When a Si atom (bonded to 2 Si at 2.33 to 2.34 Å, 1 Al at 2.37 Å and 1 Ge at 2.44 Å; bonded to the added Al; 1.7 Å into the Si0.75Ge0.25 from the Si0.75Ge0.25/SiO2 interface at the channel's upper face) at a Si dangling bond (backed by one Ge, one O and one Si) with Al in place of the Si (charge 0; 0.7 Å into the Si0.75Ge0.25 from the Si0.75Ge0.25/SiO2 interface at the channel's upper face) in a stack of HfO₂/SiO₂ on s-Si₀.₇₅Ge₀.₂₅(001) (pseudomorphic to Si) is calculated with HSE06 (remark: one small model of the interface; the alloy is an ordered stand-in), the q_Si (IAO, ground state) is -0.25 e.
We ran HSE06 on a Si atom (bonded to 3 C at 1.84 to 1.87 Å and 1 O at 1.85 Å; bonded to the added O; 3.3 Å into the 4H-SiC from the interface at the Si face (0001) of 4H-SiC) at a regular C-C bond with added O (charge +2; 0.9 Å into the 4H-SiC from the interface at the Si face (0001) of 4H-SiC) in a stack of SiO2 on the polar faces of 4H-SiC (model 4) (remark: one small model of the interface; atoms move off their sites; the passivant doesn't stay bonded at the defect; a bond of the stack has broken; the named bond stays whole, and another breaks) and found that its q_Si (IAO, ground state) is 1.21 e.
We ran HSE06 on a Si atom (bonded to 4 O at 1.59 to 1.65 Å; 1.7 Å from the defect's centre; 0.3 Å into the amorphous SiO2 from the interface) at an O vacancy (charge +2; 1.9 Å into the amorphous SiO2 from the interface) in a stack of orthorhombic Hf₀.₅Zr₀.₅O₂(100) film on an amorphous SiO₂ substrate (remark: one small model of the interface; the alloy is an ordered stand-in; includes a wider rearrangement of the stack; atoms move off their sites; the defect has rebonded away from its first site) and found that its q_Si (IAO, ground state) is 1.74 e.
When a Si atom (bonded to 1 H at 1.51 Å and 3 Si at 2.35 Å; bonded to the added H; 5.0 Å into the Si from the interface) at a Si vacancy with added 3 H (charge -1; 3.3 Å into the Si from the interface) in a stack of SiO₂/Si(001) (model 3) is calculated with HSE06 (remark: one small model of the interface), the q_Si (IAO, ground state) is 0.07 e.
We ran HSE06 on a Si atom (bonded to 1 F at 1.60 Å, 1 O at 1.64 Å and 2 Si at 2.35 Å; bonded to the added F; 0.5 Å into the Si from the Si/SiO2 interface at the channel's lower face) at a Si dangling bond (backed by two Si and one O) with added F (charge 0; 0.2 Å into the amorphous SiO2 from the Si/SiO2 interface at the channel's lower face) in a stack of HfO₂/nitrided-SiO₂ gate stack on Si(001) (remark: one small model of the interface) and found that its q_Si (IAO, ground state) is 1.15 e.